First-principles data

According to hybrid DFT (HSE06), C_N–B_Al in w-AlN (most stable geometry for each charge state) (remark: not checked against measurements) has an acceptor level (0/-1) above Ev of 1.97 eV, a pressure coefficient of the (0/-1) charge transition level with respect to the valence band edge of 4 meV/GPa and a linear pressure coefficient of E_CBM − ε(0/-1) of 40 meV/GPa. According to HISS, a Tc substitutional on Hf in monoclinic HfO₂ (P2₁/c) (μ_tot(q = +3) = 0 μB, μ_tot(q = +2) = 1 μB) (remark: the host itself traps this carrier about as well; this method missed its lab check) has a triple donor level (+3/+2) above Ev of 0.51 eV and a triple donor level (+3/+2) below Ec of 6.07 eV. According to hybrid DFT (HSE06), a vacancy of In in free-standing monolayer InSe (remark: such values missed their lab check) has a transition level (+1/-1) above Ev of 0.90 eV, a transition level (+1/-1) below Ec of 1.37 eV and an ε(+1/-1) vs. vacuum of -5.53 eV. According to r2SCAN+rVV10+SOC, Cl_S in free-standing monolayer 2H-MoS₂ (remark: such values missed their lab check) has a donor level (+1/0) above Ev of 1.12 eV, a donor level (+1/0) below Ec of 0.61 eV, an ε(+1/0) vs. vacuum of -5.01 eV, an acceptor level (0/-1) above Ev of 1.97 eV, an acceptor level (0/-1) below Ec of -0.24 eV and an ε(0/-1) vs. vacuum of -4.16 eV. At the DD-RSH-CAM + a hydrogenic model with r2SCAN's band mass level, As_Sn in α-SnO (remark: an unsure finite-size correction; the host's gap may be too wide; this method missed its lab check) shows a donor level (+1/0) above Ev of 0.49 eV and a donor level (+1/0) below Ec of 0.01 eV. At the DFT (r2SCAN) level, Al on C's site next to As on C's site in C (Fd-3m) (in its lowest form at each charge) (remark: the pair may not be bound) shows a double donor level (+2/+1) above Ev of 0.06 eV, a pressure coefficient of the (+2/+1) charge transition level with respect to the valence band edge of 7 meV/GPa and a linear pressure coefficient of E_CBM − ε(+2/+1) of -2 meV/GPa. According to DD-RSH-CAM, interstitial Zn in trigonal Te (P3121) (remark: an unsure finite-size correction; a lower state may be missing; spin-orbit coupling matters here, and is left out; a charge may not be stable; this method missed its lab check) has a transition level (+2/0) above Ev of 0.29 eV and a transition level (+2/0) below Ec of 0.16 eV. According to hybrid DFT (HSE06), Cr_Ga in α-GaN (most stable geometry for each charge state) (remark: not checked against measurements) has a donor level (+1/0) above Ev of 2.04 eV, a pressure coefficient of the (+1/0) charge transition level with respect to the valence band edge of 12 meV/GPa and a linear pressure coefficient of E_CBM − ε(+1/0) of 26 meV/GPa. According to HSE06 + a hydrogenic model with r2SCAN's band mass, Cl_N in hexagonal InN (remark: an unsure finite-size correction; this method missed its lab check) has a double donor level (+2/+1) above Ev of 0.66 eV, a double donor level (+2/+1) below Ec of 0.02 eV, a donor level (+1/0) above Ev of 0.68 eV and a donor level (+1/0) below Ec of 0.00 eV. According to hybrid DFT (HSE06), O interstitial in amorphous In-Ga-Zn-O (In:Ga:Zn = 5:1:6) (site that forms a peroxide in charge state 0, with one O bonded to Zn at 2.04 Å and In at 2.22 Å and the other to In at 2.36, 2.44 and 2.47 Å) (remark: a learned potential made the glass; not checked against measurements, and a related check on crystals missed; one site in one model; includes a lasting rearrangement of the glass) has a transition level (0/-2) above Ev of 1.45 eV. At the r2SCAN+rVV10 on r2SCAN geometries level, an extra La atom in amorphous Al2SiO5 (mean over cells' lowest sites) (remark: not checked against measurements; a learned potential made the glass; a charge between them is left out, as it didn't stay on the guest) shows a transition level (+3/+1) above Ev of 3.18 eV. At the DD-r2SCAN level, Ag_Si in beta-Si₃N₄ (total magnetic moment 1 μB for q = -2 and 0 μB for q = -3) shows a triple acceptor level (-2/-3) above Ev of 3.73 eV and a triple acceptor level (-2/-3) below Ec of 3.22 eV.